Simulation summary

gamma-trisilicon tetranitride (Fd-3m) was studied in PBEsol, where its structural energy difference relative to the P63/m form equals 78.23 meV atom⁻¹.